DFT results

According to HSE06 hybrid DFT, a (010) film of Au3In2Sn (~8 Å thick, indexed on the ordered crystal's axes, outermost In replaced by Sb) has a calculated band gap of 0.00 eV.

At the DFT (PBEsol) level, Rh4Ni(0 0 1) [I4/mmm] (film thickness 18.2 Å) shows a calculated band gap of 0.00 eV.

At the rev-vdW-DF2 level, a sheet of Pb2CdO2Cl2 [C2/m] (1-layer-thick film) shows an electron affinity of 2.98 eV.

According to TPSS, Ge2Si [P2_1] (remark: doubtful: it includes the strain energy of another functional's geometry) has a formation energy of 0.14 eV/atom.

At the DFT (PBEsol) level, the point defect V_Br^{0} (site 1 of 3) in NbTeBr3 [P2/c] (40-site supercell) shows a net spin moment of the cell of 0.995 μB and a largest spin moment on one atom of 0.666 μB.

According to r2SCAN meta-GGA, TiNb2Ge2(1 0 0) [P4/mbm] (film thickness 6.7 Å) has a mean distance to the nearest neighbour of 2.620 Å, a distance between the film's outermost nuclei of 5.450 Å and a shortest distance between two atoms of 2.606 Å.

According to DFT (PBEsol), Zr2MoGe6(0 0 1) [C222] (film thickness 20.6 Å) (remark: doubtful) has a density of states within about 0.2 eV of the Fermi level of 0.407 states/eV per atom.

According to PET-OMat-S (machine-learned potential), V2MoAu [P4/nmm] has an elastic constant C44 of 39.53 GPa, a Poisson's ratio (Hill average) of 0.369, a longitudinal speed of sound in a polycrystal of 4.762 km/s, a transverse speed of sound in a polycrystal of 2.171 km/s and an elastic Debye temperature of 294.5 K.

At the MGGAC level, Zr3Sn(0 0 1) [Cmcm] (film thickness 10.3 Å) shows a work function of 4.18 eV.

According to r2SCAN+SOC, the point defect V_In^{0} in La7In [Fm-3m] (32-site supercell) has a density of states within about 0.4 eV of the Fermi level of 1.317 states/eV per atom.

According to r2SCAN meta-GGA, ordered Pt3Si0.25Ge0.75 [Cm] has a mean distance from Si to its 6 nearest neighbours of 2.446 Å and a mean distance from Ge to its 6 nearest neighbours of 2.514 Å.

At the DFT (PBEsol) level, PtPd6Ag2(1 0 0) [C2/m] (film thickness 8.3 Å) shows a work function of 4.84 eV.

Experimentally, Fe0.5Ni0.5 (alloy, Fm-3m) has an ordered moment of 2.6 μB (for Fe, neutron diffraction and magnetometry). According to BEEF-vdW, NiFe [I4_1/amd] has a density of states within about 0.2 eV of the Fermi level of 1.049 states/eV per atom, a mean Fermi velocity of 2.561 10⁵ m/s, a spin polarisation near the Fermi level of -71.82 % and a largest spin moment on one atom of 2.675 μB.

At the HSE06 hybrid DFT level, the point defect V_As^{0} (site 4 of 4) in a sheet of GeAs2 (48-site supercell) shows a height between the outermost atoms of 5.864 Å, a mean outward shift of the defect site's first shell of neighbours of -0.519 Å and a largest shift of a host atom of 0.660 Å.

According to HSE06 hybrid DFT, the point defect Sb_Ge (site 6 of 8) in ordered GeS0.125Se0.625Te0.25 [Pm] (1 in every 16 substituted) (remark: doubtful: it includes the strain energy of another functional's geometry) has a substitution energy of 0.91 eV.

At the MACE-MPA-0 (machine-learned potential) level, PdAu5InSb [Amm2] shows a formation energy of -0.11 eV/atom.